Compound  Method  Remark  Result
AgAlSe2 (101)/PbSe (100) stack  r2SCAN+rVV10 with HSE06 band edges  this method missed its lab check  E_c(film) - E_c(substrate) 1.63 eV
P213 RhSi(100) on I23 Bi12SiO20(100)  r2SCAN+rVV10 with HSE06 band edges  this method failed a lab check: a barrier's change between two metals on one substrate  Schottky barrier height for electrons 0.77 eV